DFT results

Within r²SCAN, the (110) face of cubic PdSbAs (space group P2$_1$3) is found to have a work function of 4.6 eV.
The (0001) face of rhombohedral TiSe$_2$ (space group R-3m) was studied in r²SCAN+D4, where its work function equals 5.5 eV.
The (100) face of monoclinic FeMnGe$_2$ (space group P2$_1$) was studied in r²SCAN, where its work function equals 4.5 eV.
The (332) face of tetragonal NiTaHf (space group P4/mbm) (treated as non-magnetic) was studied in r²SCAN, where its work function equals 4.1 eV.